Simulation summary

crystal, space group, case, method, remark, result
trigonal RhAgCuAl5, "P3m1, #156", -, MS-PBEl, -, DOS within ~0.2 eV of EF 0.339 states/eV per atom
orthorhombic BaAu2, "Cmmm, #65", -, HSE06, -, θD^el 148.8 K
monoclinic Ta2PdS6, "C2/m, #12", "(001) biaxial strain, ε = -1.5%", r²SCAN+D3(BJ), -, DOS within ~0.2 eV of EF 0.115 states/eV per atom; energy relative to the unstrained structure 3.674 meV/atom; average in-plane stress (tensile positive) -2.011 GPa
hexagonal CsZnP, "P-6m2, #187", uniaxially strained by -0.8% along [1-100], HSE06, -, unit-cell parameter a 4.106 angstrom; c-axis length 5.829 angstrom; crystal density 4.450 g/cm3; average nearest-neighbor distance 2.830 angstrom; shortest Cs–neighbor distance in the first coordination shell 3.751 angstrom; d_max from Cs to its first coordination shell 4.138 angstrom
LiCd2GaSe4, I-4, -, HSE06, -, cell volume per atom 26.0 Å^3/atom
monoclinic WSnS4, "Cm, #8", -, r²SCAN+rVV10, doubtful: it includes the strain energy of another functional's geometry, formation energy from the elements -0.42 eV/atom
hexagonal V3MoCo3Al, "P-6m2, #187", fixed Ti3MoCo3Al cell, GGA-PBEsol, -, DOS within ~0.2 eV of EF 1.243 states/eV per atom
hexagonal ScAl2P6, "P6/mmm, #191", -, vdW-DF3-opt2, -, cell volume per atom 18.4 Å^3/atom
hexagonal Mg3La3IrPd2, "P-62m, #189", -, r²SCAN, -, DOS within ~0.2 eV of EF 0.659 states/eV per atom
monoclinic NaVO2, "P2/c, #13", -, GGA-PBEsol, -, net spin moment 0.00 μB per atom
trigonal Pb3STe2, "P3m1, #156", -, MACE-MPA-0 (machine-learned potential), -, lowest Γ-point phonon frequency excluding acoustic modes (imaginary reported as negative) 15.72 1/cm
trigonal Hf4NbSe5Te5, "P3m1, #156", -, HSE06, doubtful: it includes the strain energy of another functional's geometry, formation energy from the elements -1.13 eV/atom